DFT results

| crystal | space group | method | shear modulus μ [GPa] | Young's modulus (Y) [GPa] |
|---|---|---|---|---|
| IrBe2Al | Fm-3m | r2SCAN | 46.3 | 128 |
| inverse spinel Zn2SnO4 | Imma | r2SCAN | 65 | 173 |
| monoclinic NaHCl2 | C2/m | r2SCAN+rVV10 | 6.6 | 17.2 |
| RbHClF | Cm | r2SCAN | 3.7 | 10.2 |